Calculated properties

HSE run on zinc-blende GeSi (space group F-43m), Nb on Ge's site (remark: a charge may not be stable; unreliable, as a larger cell changes the relaxation energy greatly) finished: mean phonon energy of the q → q − 1 electron-capture transition with q = 0 = 28 meV
r2SCAN with HSE06 band edges run on zinc-blende BP (space group F-43m), interstitial W (remark: a lower state may be missing; unreliable, as a larger cell changes the relaxation energy greatly) finished: mean phonon energy of the q → q − 1 electron-capture transition with q = +1 = 29 meV
r2SCAN with HSE06 band edges run on diamond cubic Si, Gd on a lattice site (remark: not converged with the cell's size; a charge may not be stable; unreliable, as a larger cell changes the relaxation energy greatly; this method missed its lab check on levels) finished: average vibrational quantum for hole capture by a center of charge -1 = 25 meV